formula & method & remark & result \\
\hline
hexagonal PtSn (10-11) on zircon-type zirconium silicate (100) & r²SCAN+rVV10 & this method failed a lab check: work of separation & work of separation W_sep 0.76 J m⁻² \\
hexagonal tungsten carbide (10-11) on orthorhombic molybdenum trioxide (100) & r²SCAN+rVV10 & this method failed a lab check: work of separation & work of separation W_sep 2.67 J m⁻² \\
Pm-3n V3Sn(111) on Fm-3m CaF2(111) & r²SCAN+rVV10 & this method failed a lab check: work of separation & work of separation W_sep 1.48 J m⁻² \\
tetragonal diiron boride (001) on β-TeO3 (01-12) & r²SCAN+rVV10 & this method failed a lab check: work of separation & work of separation W_sep 5.43 J m⁻² \\
face-centered cubic silver (100) on body-centered cubic silver phosphate (110) & r²SCAN+rVV10 & this method failed a lab check: work of separation & work of separation W_sep 1.46 J m⁻² \\
R-3m TlBiS2(0001) on P63/mmc MnTe(0001) & r²SCAN+rVV10 & - & work of separation W_sep 0.42 J m⁻²; d_min (film–substrate) 3.76 Å; interfacial dipole energy -0.90 eV \\
baddeleyite-structured hafnium oxide (−111) covered by CuZn (110) & r²SCAN+rVV10 & this method failed a lab check: a work of adhesion's change between two substrates & work of separation W_sep 0.95 J m⁻²; work of adhesion (lesser of the work of separation and twice the metal surface energy) 0.95 J m⁻²; contact angle (CA) 114 ° \\
Pnma MoO3(100) on Cc Cu2GeSe3(010) & r²SCAN+rVV10 & - & work of separation W_sep 0.43 J m⁻²; d_min (film–substrate) 1.88 Å; interfacial dipole energy 1.50 eV \\
tetragonal silver gallium sulfide (101) on half-Heusler niobium iron antimonide (100) & r²SCAN+rVV10 & - & work of separation W_sep 1.91 J m⁻²; d_min (film–substrate) 2.26 Å; interfacial dipole energy 1.49 eV \\
NaCl-type thorium monophosphide (100) on hexagonal InGaO3 (11-20) & r²SCAN+rVV10 & this method failed a lab check: work of separation & work of separation W_sep 2.50 J m⁻² \\
body-centered cubic molybdenum (110) on titanium disilicide (001) (Fddd) & r²SCAN+rVV10 & - & work of separation W_sep 4.67 J m⁻²; d_min (film–substrate) 2.43 Å; work function difference (Mo minus TiSi2) 0.98 eV \\
niobium carbide (110) covered by gold (111) & r²SCAN+rVV10 & - & work of separation W_sep 2.98 J m⁻²; work of adhesion (lesser of the work of separation and twice the metal surface energy) 2.45 J m⁻²; contact angle (CA) 0 °; interfacial distance 2.21 Å \\
Pm-3m HoMg(100) on Pnma Sb2Se3(100) & r²SCAN+rVV10 & this method failed a lab check: work of separation & work of separation W_sep 3.84 J m⁻² \\
Ta(110) on Ta2O5(100) (B-type pentoxide structure) & r²SCAN+rVV10 & this method failed a lab check: a work of adhesion's change between two substrates & work of separation W_sep 2.47 J m⁻²; work of adhesion (lesser of the work of separation and twice the metal surface energy) 2.47 J m⁻²; contact angle (CA) 98 ° \\
molybdenum dioxide (100) covered by iridium (111) & r²SCAN+rVV10 & this method failed its lab check & work of separation W_sep 1.88 J m⁻²; work of adhesion (lesser of the work of separation and twice the metal surface energy) 1.88 J m⁻²; contact angle (CA) 111 ° \\
Pnma Ni2Ge(100) on Cmcm HfTe5(010) & r²SCAN+rVV10 & - & work of separation W_sep 0.84 J m⁻²; d_min (film–substrate) 2.42 Å; work function difference (Ni2Ge minus HfTe5) 0.19 eV \\
I-42d MgSiAs2(110) on I-42d AgAlS2(110) & r²SCAN+rVV10 & - & ideal work of separation 1.52 J m⁻²; closest approach of atoms across the junction 2.21 Å; dipole at the interface -0.25 eV \\
rhombohedral barium hexafluorostannate (10-10) on orthorhombic Sr3GeO (010) & r²SCAN+rVV10 & - & work of separation W_sep 2.70 J m⁻²; d_min (film–substrate) 2.33 Å; interfacial dipole energy 2.41 eV \\
hexagonal vanadium aluminum carbide (0001) on rhombohedral CuRhO2 (11-20) & r²SCAN+rVV10 & this method failed a lab check: work of separation & work of separation W_sep 4.82 J m⁻² \\
V-terminated trivanadium silicide (111) covered by zinc (0001) & r²SCAN+rVV10 & - & work of separation W_sep 3.20 J m⁻²; contact angle (CA) 0 °; interfacial distance 1.82 Å \\
Fm-3m ZrB12(110) on Pm-3m RuAl(110) & r²SCAN+rVV10 & - & work of separation W_sep 5.11 J m⁻²; d_min (film–substrate) 2.07 Å; work function difference (ZrB12 minus RuAl) -0.31 eV \\
rhombohedral AgScO2 (11-20) on monoclinic zinc metavanadate (201) & r²SCAN+rVV10 & - & work of separation W_sep 0.77 J m⁻²; d_min (film–substrate) 1.85 Å; interfacial dipole energy -1.50 eV \\
tetragonal manganese aluminum (001) on cubic FeCo (110) & r²SCAN+rVV10 & - & work of separation W_sep 3.82 J m⁻²; d_min (film–substrate) 2.42 Å \\
L21 Co2MnSn (110) on tetragonal diiron boride (101) & r²SCAN+rVV10 & - & work of separation W_sep 3.80 J m⁻²; d_min (film–substrate) 2.07 Å; work function difference (Co2MnSn minus Fe2B) 0.34 eV \\